{"formula": "Ta-W-Co compound TaWCo₆", "sg": "P4/mmm", "xc": "r²SCAN", "calculated band gap [eV]": 0.00}
{"formula": "C1 Ge1 Si2", "sg": "P3m1", "case": "-1% (101̄0) biaxial strain", "xc": "LDA", "volume [Å³ per atom]": 14.5}